β-silicon carbide, Co_C defect, charge state +1, Co relaxed off-center, resembling an interstitial–vacancy pair, free-carrier scattering neglected by r2SCAN + T-matrix and Boltzmann transport (remark: this method missed its lab check on dopants that give free carriers; the defect's scattering is probably a little low; may not be converged in the phonon mesh) => 300 K lattice thermal conductivity at a defect density of 1E17 cm-3 502 W/(m K), κ_L at 300 K with 1 × 10¹⁸ defects/cm³ 482 W/(m K), lattice thermal conductivity at 300 K for a defect concentration of 1 × 10¹⁹ cm⁻³ 372 W/(m K), lattice thermal conductivity (LTC) with 1 × 10^20 defects/cm^3 at T = 300 K 167 W/(m K)
alpha-Ga2O3 (space group R-3c), Sn on Ga's site, charge +1, no free-carrier scattering, 1e20 defects/cm³, averaged over directions by r2SCAN + T-matrix and Boltzmann transport (remark: this method missed its lab check on dopants that give free carriers) => lattice thermal conductivity κ_L at 300 K in the mass-only approximation for defect scattering 15.7 W/(m K)
wurtzite gallium nitride, Cd_Ga defect, -1 charge state, 1 × 10²⁰ defects per cm³, excluding scattering by free carriers, isotropic average by r2SCAN + T-matrix and Boltzmann transport (remark: this method missed its lab check on dopants that give free carriers) => lattice thermal conductivity κ_L at 300 K in the mass-only approximation for defect scattering 175 W/(m K)
rhombohedral ZnInGaO4 (indium gallium zinc oxide) (space group R3m), vacant O lattice site, ordered cell, site: O, coordination: 3 Ga + 1 Zn, charge: 0, defect conc.: 1E+20 cm-3, directional avg. by PBEsol (partly with r2SCAN force constants) + T-matrix and Boltzmann transport (remark: the same calculation in r2SCAN missed its lab check; the real, disordered material conducts heat much less well; a lower structure may have been missed; this charge state may not be the stable one) => κ_L (300 K, boundary MFP 20 nm) 4.77 W/(m K), κ_L (300 K, boundary MFP 100 nm) 8.10 W/(m K), κ_L (300 K, boundary MFP 1000 nm) 13.7 W/(m K)
zinc-blende aluminum arsenide (space group F-43m), B_i defect, N_defect = 1e20 cm^-3, charge state +1, free-carrier scattering omitted by r2SCAN + T-matrix and Boltzmann transport (remark: this method missed its lab check on dopants that give free carriers; the defect's scattering is probably a little low) => κ_L (300 K, boundary MFP 20 nm) 6.78 W/(m K), κ_L (300 K, boundary MFP 100 nm) 13.5 W/(m K), κ_L (300 K, boundary MFP 1000 nm) 21.9 W/(m K)
diamond (carbon), F_C defect, q = +1, without phonon-carrier scattering by r2SCAN + T-matrix and Boltzmann transport (remark: this method missed its lab check on dopants that give free carriers) => 300 K lattice thermal conductivity at a defect density of 1E17 cm-3 2320 W/(m K), κ_L at 300 K with 1 × 10¹⁸ defects/cm³ 2200 W/(m K), lattice thermal conductivity at 300 K for a defect concentration of 1 × 10¹⁹ cm⁻³ 1590 W/(m K), lattice thermal conductivity (LTC) with 1 × 10^20 defects/cm^3 at T = 300 K 652 W/(m K)
wurtzite AlN (space group P63mc), Pt on Al's site, neutral, 3 unpaired electrons, 1e20 defects/cm³, averaged over directions by HSE06 (partly with r2SCAN force constants) + T-matrix and Boltzmann transport (remark: the same calculation in r2SCAN missed its lab check; leaves out scattering by the defect's spin or reorientation) => κ_L (300 K, boundary MFP 20 nm) 29.6 W/(m K), κ_L (300 K, boundary MFP 100 nm) 62.8 W/(m K), κ_L (300 K, boundary MFP 1000 nm) 95.0 W/(m K)
zinc-blende GaSb (space group F-43m), Si on Ga's site, charge +1, no free-carrier scattering by r2SCAN + T-matrix and Boltzmann transport (remark: this method missed its lab check on dopants that give free carriers; the defect's scattering is probably a little low) => 300 K lattice thermal conductivity at a defect density of 1E17 cm-3 36.2 W/(m K), κ_L at 300 K with 1 × 10¹⁸ defects/cm³ 36.2 W/(m K), lattice thermal conductivity at 300 K for a defect concentration of 1 × 10¹⁹ cm⁻³ 35.5 W/(m K), lattice thermal conductivity (LTC) with 1 × 10^20 defects/cm^3 at T = 300 K 31.0 W/(m K), lattice thermal conductivity at 300 K for a defect concentration of 1 × 10²¹ cm⁻³ 18.6 W/(m K)